Simulation summary

Calculations on anatase-type SnO2 in I41/amd with rigid-ion Morse (force field) (remark: without LO-TO splitting) yield a highest zone-center phonon frequency of 773 cm-1. When SnO2 (rutile, P42/mnm) is measured, the highest zone-centre phonon is 776 cm⁻¹ (B2g Raman).
With HISS, we obtain for Sc3Ir2In in P4/mmm a volume of 18.6 Å³/atom.
With HSE06+D3(BJ), we obtain for monoclinic ordered GeS1.5Se0.5 in Cm, monoclinic a formation energy of -0.41 eV/atom.
With DFT (r2SCAN), we obtain for LaPtGaN in P4/nmm a volume of 17.6 Å³/atom.
Calculations on tetragonal K2 O4 Rb1 Re1 in I-4, tetragonal with SevenNet-0 (machine-learned potential) yield a shear modulus (Hill average) of 9.60 GPa, a Young's modulus (Hill average) of 26.22 GPa, an elastic constant C11 of 68.27 GPa, an elastic constant C12 of 32.04 GPa, an elastic constant C13 of 26.78 GPa and an elastic constant C33 of 27.76 GPa.
With hybrid DFT (HSE06), we obtain for tetragonal Rh1 Si3 Sr1 in I4mm, tetragonal a lowest optical phonon at the zone centre (negative if imaginary) of 144.5 cm⁻¹.
Calculations on tetragonal Pd1 Ti2 Zn1 in I4/mmm, tetragonal with hybrid DFT (HSE06) yield a lowest optical phonon at the zone centre (negative if imaginary) of 134.5 cm⁻¹.
Calculations on PbO2 in I41/amd with hybrid DFT (HSE06) yield an energy relative to the Pnnm structure of 55.30 meV/atom.